Simulation summary

| Formula | Space group | System | expt. | Method | Result |
|---|---|---|---|---|---|
| monoclinic BaBi₂S₅Sr | Cm, #8 | +2.4% shear deformation between [100] and [010] | - | hybrid DFT (HSE06) | calculated smallest direct gap 2.063 eV |
| rhombohedral BeS₄TeZn₄ | R3m, #160 | - | - | TASK | calculated smallest direct gap 1.731 eV |
| cubic AlF₆Y | Fm3̄m, #225 | -3% (001) biaxial strain | - | BLYP | calculated smallest direct gap 7.433 eV |
| monoclinic ClN₃Pb | P2₁/m, #11 | - | - | LAK | calculated smallest direct gap 3.488 eV |
| SnSi7 | I-42m | -1% biaxial strain in the (001) plane | - | hybrid DFT (HSE06) | calculated smallest direct gap 1.222 eV |
| monoclinic Mo₂SSe₇W₂ | Cm, #8 | -1.5% axial strain in the [001] direction | - | HSE06+D3(BJ) | calculated smallest direct gap 1.585 eV |
| Te2O2I7Br | P1 | - | - | hybrid DFT (HSE06) | calculated smallest direct gap 2.146 eV |
| cubic BaF₂ | Fm3̄m, #225 | initial structure: C2/m | smallest direct gap 11.0 eV (fluorite, single crystal, Γ15-Γ1 interband transition, above exciton peak, reflection spectra) | DFT (r2SCAN) | calculated smallest direct gap 7.515 eV |
| tetragonal Al₂AsGaP₂ | I4̄m2, #119 | - | - | hybrid DFT (HSE06) | calculated smallest direct gap 2.502 eV |
| tetragonal CuLa₂LiO₂S₂ | P4̄m2, #115 | +1.6% (100) biaxial strain | - | TASK | calculated smallest direct gap 2.881 eV |
| cubic GeHf₃O₈ | P4̄3m, #215 | - | - | DFT (r2SCAN) | calculated smallest direct gap 4.954 eV |
| rhombohedral Ca₂LaO₆Ta | R3̄, #148 | -0.8% (0001) biaxial strain | - | r2SCAN+rVV10 | calculated smallest direct gap 4.646 eV |
| CaGa2TiO6 | R3 | - | - | DFT (r2SCAN) | calculated smallest direct gap 3.713 eV |
| tetragonal LiORb₅STe | P4mm, #99 | - | - | GW (G0W0 from HSE06) | calculated smallest direct gap 3.142 eV |
| Be2CdZn3Se6 | P3m1 | - | - | hybrid DFT (HSE06) | calculated smallest direct gap 2.379 eV |
| monoclinic Cl₃Hg₃N | Pm, #6 | - | - | HISS+SOC | calculated smallest direct gap 2.354 eV; hole mass (harmonic mean over directions) 0.875 m_e |